YB4 [P4/mbm] / DFT (r2SCAN) / spectral extent of optical hyperbolicity: 0.00 eV / average interband ε₂ between 800 and 2500 nm: 28
ErFe2Ge2 [I4/mmm] / DFT (r2SCAN) / spectral extent of optical hyperbolicity: 0.00 eV / average interband ε₂ between 800 and 2500 nm: 26
WPd2Cu [R3m] / DFT (r2SCAN) / spectral extent of optical hyperbolicity: 0.00 eV / average interband ε₂ between 800 and 2500 nm: 47
NiPd4 [I4/mmm] / DFT (r2SCAN) / spectral extent of optical hyperbolicity: 0.00 eV / average interband ε₂ between 800 and 2500 nm: 49